We ran harmonic transition-state theory on rev-vdW-DF2 on the reaction SiF(CH3)3* → Si(CH3)3* + F* on Mo(110) (remark: this method missed its lab check on barriers) and found that its base-10 logarithm of the forward reaction rate constant in s⁻¹ at 200 °C is 4.8, its base-10 logarithm of the forward reaction rate constant in s⁻¹ at 300 °C is 5.9, its base-10 logarithm of the forward reaction rate constant in s⁻¹ at 400 °C is 6.6, its log10 of the backward rate constant in site⁻¹ s⁻¹ at 300 °C and unit coverages is 2.1 and its log10 of the reaction probability per incident gas molecule at 300 °C is -5.5.
When the elementary step CH3NH2* + * → CH3* + NH2* on Ru(10-15) is calculated with harmonic transition-state theory on optB88-vdW//rev-vdW-DF2 (remark: the same calculation in rev-vdW-DF2 missed its lab check on barriers), the base-10 logarithm of the forward reaction rate constant in s⁻¹ at 200 °C is -4.1, the base-10 logarithm of the forward reaction rate constant in s⁻¹ at 300 °C is -1.1, the base-10 logarithm of the forward reaction rate constant in s⁻¹ at 400 °C is 1.0, the log10 of the backward rate constant in site⁻¹ s⁻¹ at 300 °C and unit coverages is -10.0 and the log10 of the reaction probability per incident gas molecule at 300 °C is -4.3.
When CCHCHCHCC(a) → CCHCHCHC(a) + C(a) on the rhodium (111) surface is calculated with harmonic transition-state theory on rev-vdW-DF2 (remark: this method missed its lab check on barriers), the base-10 logarithm of the forward reaction rate constant in s⁻¹ at 200 °C is 4.7, the base-10 logarithm of the forward reaction rate constant in s⁻¹ at 300 °C is 6.1, the base-10 logarithm of the forward reaction rate constant in s⁻¹ at 400 °C is 7.1 and the log10 of the backward rate constant in site⁻¹ s⁻¹ at 300 °C and unit coverages is 2.0.
When the reaction of an adsorbed bromine atom with SiH4* to produce surface-bound SiH3 and HBr species on the Si-terminated C49-TiSi2(021) facet (unit cell with a < c < b) is calculated with harmonic transition-state theory on rev-vdW-DF2 (remark: this method missed its lab check on barriers; DFT didn't follow the whole path), the log10 of the forward rate constant in site⁻¹ s⁻¹ at 200 °C and unit coverages is 4.1, the log10 of the forward rate constant in site⁻¹ s⁻¹ at 300 °C and unit coverages is 5.5, the log10 of the forward rate constant in site⁻¹ s⁻¹ at 400 °C and unit coverages is 6.5 and the log10 of the backward rate constant in site⁻¹ s⁻¹ at 300 °C and unit coverages is 10.3.
When loss of one H atom from adsorbed CH3CH(CH3)NCH2 to the surface, forming CH3CH(CH3)NCH* and H*, on Si-terminated CoSi2(111) is calculated with harmonic transition-state theory on r2SCAN+rVV10//rev-vdW-DF2 (remark: the same calculation in rev-vdW-DF2 missed its lab check on barriers), the base-10 logarithm of the forward reaction rate constant in s⁻¹ at 200 °C is 8.3, the base-10 logarithm of the forward reaction rate constant in s⁻¹ at 300 °C is 9.3, the base-10 logarithm of the forward reaction rate constant in s⁻¹ at 400 °C is 9.9, the log10 of the backward rate constant in site⁻¹ s⁻¹ at 300 °C and unit coverages is 4.9 and the log10 of the reaction probability per incident gas molecule at 300 °C is 0.0.
When the reaction Ni(Me-amd)* → Ni* + Me-amd* on Al/Ni-terminated NiAl(110) precovered with 4.3 CN per nm² (0.94 nm² cell, Me-amd: N,N'-dimethylacetamidinate) is calculated with harmonic transition-state theory on RPBE//rev-vdW-DF2 (remark: the surface itself rearranges; the saddle has no imaginary mode on a rigid slab; the layer rearranges into a higher form than its reference, and a lower one may exist; the search may have missed a lower arrangement of the layer), the base-10 logarithm of the forward reaction rate constant in s⁻¹ at 200 °C is 10.1, the base-10 logarithm of the forward reaction rate constant in s⁻¹ at 300 °C is 10.4 and the base-10 logarithm of the forward reaction rate constant in s⁻¹ at 400 °C is 10.7.
We ran harmonic transition-state theory on r2SCAN+rVV10//rev-vdW-DF2 on CuI* + H* -> Cu* + HI* on copper(111) (remark: the same calculation in rev-vdW-DF2 missed its lab check on barriers; probably too high; no saddle, and the path may rise further) and found that its log10 of the forward rate constant in site⁻¹ s⁻¹ at 200 °C and unit coverages is -6.7, its log10 of the forward rate constant in site⁻¹ s⁻¹ at 300 °C and unit coverages is -2.8 and its log10 of the forward rate constant in site⁻¹ s⁻¹ at 400 °C and unit coverages is -0.1.
When the reaction Ir(Me-amd)* → Ir* + Me-amd* on Ir(111) (Me-amd: N,N'-dimethylacetamidinate) is calculated with harmonic transition-state theory on r2SCAN+rVV10//rev-vdW-DF2 (remark: the same calculation in rev-vdW-DF2 missed its lab check on barriers), the base-10 logarithm of the forward reaction rate constant in s⁻¹ at 200 °C is 5.0, the base-10 logarithm of the forward reaction rate constant in s⁻¹ at 300 °C is 6.0, the base-10 logarithm of the forward reaction rate constant in s⁻¹ at 400 °C is 6.8 and the log10 of the backward rate constant in site⁻¹ s⁻¹ at 300 °C and unit coverages is 9.5.